1. MoCl5(a) → MoCl4(a) + Cl(a) on the Mo(110) surface with a preadsorbed chlorine density of 5.3 atoms/nm², simulation cell of 1.12 nm² in the surface plane: harmonic transition-state theory on r²SCAN+rVV10//rev-vdW-DF2 (remark: the same calculation in rev-vdW-DF2 missed its lab check on clean surfaces' barriers; the layer rearranges into a higher form than its reference, and a lower one may exist; the barrier may be too low, as DFT didn't follow the whole path) log10 of the reactive uptake coefficient at 300 °C, excluding site blocking by the layer 0.0